Calculated properties

Br substituting for Cl in a sheet of CdCl2 (1 in 24) was studied in DFT-r2SCAN, where its substitution energy E_sub equals 0.26 eV.
CdHg3Se2Te2 (space group Cmm2) was studied in DFT-PBEsol (remark: doubtful: it includes the strain energy of another functional's geometry), where its formation energy from the elements equals -0.24 eV atom⁻¹.
Within DFT (LDA), a vanadium substitutional on cadmium in ordered Mg0.5Cd0.5Te (space group P4/mmm) (1/8 substitution) is found to have a DOS within ~0.4 eV of E_F of 0.236 states/eV per atom, a spin polarization near the Fermi level of 42.51 %, a total spin magnetic moment of the cell of 2.118 μ_B and a maximum atom-resolved spin moment of 1.980 μ_B.
Within PBE+D3(BJ), NbWS2Te2 (space group P3m1) is found to have a cell length a of 3.391 Å and a c-axis lattice parameter of 12.88 Å.
Within DFT (LDA), the (11-20) surface of Sc2Ni2SnTe (space group R3m) (8.6 Å film) (remark: doubtful: it includes the strain energy of another functional's geometry) is found to have a surface energy σ of 1.60 J m⁻².
the KAlMo2O8 (10-10) surface (space group P-3m1) (9.7 Å thick film) was studied in DFT-PBEsol (remark: doubtful: it includes the strain energy of another functional's geometry), where its surface energy σ equals 2.06 J m⁻².
The (11-20) surface of K4ZnCSe (space group R3m) (13.8 Å film) was studied in DFT-PBEsol (remark: doubtful), where its DOS within ~0.2 eV of E_F equals 0.190 states/eV per atom.
the ordered Cd0.5Hg0.5Te (11-20) surface (space group P3m1) (9.2 Å thick film) was studied in PBEsol+D3(BJ), where its E_vac − E_VBM equals 5.23 eV.
A (100) thin film of ordered Zr0.5Ti0.5O2 (roughly 10 Å in thickness, outermost O sites occupied by S) was studied in DFT-HSE06, where its theoretical energy gap equals 3.81 eV.
Within r2SCAN+D3(BJ), a sheet of SnPt2S2Se4 (space group C2) (2 layers) is found to have a mean distance to the closest neighbouring atom of 2.465 Å, a vertical height h between the lowest and highest atoms of 8.806 Å and a mean interlayer d-spacing of 5.921 Å.
Al3GaSb2As2 (space group Fmm2) was studied in PET-OMat-S (machine-learned potential), where its bulk modulus B_0 equals 55 GPa.
Within DFT-PBEsol, the Be2Co4GaGe (11-20) surface (space group R-3m) (9.6 Å thick film) is found to have a surface energy σ of 2.40 J m⁻².